Simulation summary

With r2SCAN with semicore states, we obtain for an O atom (bonded to 1 Ga and 3 Zn at 1.95 to 2.01 Å) in amorphous phase of In-Ga-Zn-O with 1:1:2 cation stoichiometry (pristine, quenched model 1) (remark: such values missed their lab check; a learned potential made the glass) a ¹⁷O QCC (C_Q) of 2.40 MHz.